Calculated properties

formula & system & theory & result \\
\hline
gaseous GaH2(PH3)⁺ & singlet, cation of: dihydrido(phosphine)gallium & ωB97X-D3(BJ) & q_Hirshfeld(Ga) 0.60 e; Hirshfeld atomic charge of each terminal H bound to the Ga centre -0.05 e; Hirshfeld charge on PH3 0.51 e \\
gaseous Ga(vinyl) & name: vinylgallium & ωB97X-D3(BJ) & q_Hirshfeld(Ga) 0.24 e; net charge on the vinyl ligand from Hirshfeld population analysis -0.24 e \\
gaseous GaMeCl2⁺ & doublet, cation of: dichloro(methyl)gallium & ωB97X-D3(BJ) & q_Hirshfeld(Ga) 0.69 e; net Hirshfeld charge on the Me ligand 0.32 e; Hirshfeld partial charge on each chlorine atom -0.01 e; Hirshfeld spin population on the Ga atom 0.14; spin population on the CH₃ ligand from Hirshfeld analysis 0.67; Hirshfeld spin density on each chlorine atom 0.09 \\
gaseous GaH2(NEtMe) & name: (ethylmethylamido)dihydridogallium & ωB97X-D3(BJ) & q_Hirshfeld(Ga) 0.41 e; Hirshfeld atomic charge of each terminal H bound to the Ga centre -0.13 e; q_Hirshfeld(NEtMe) -0.15 e \\